| compound | theory | remark | WF [eV] |
|---|---|---|---|
| Cu(100) with Ir in a quarter of its top layer | PBEsol | the added element's arrangement is assumed | 5.09 |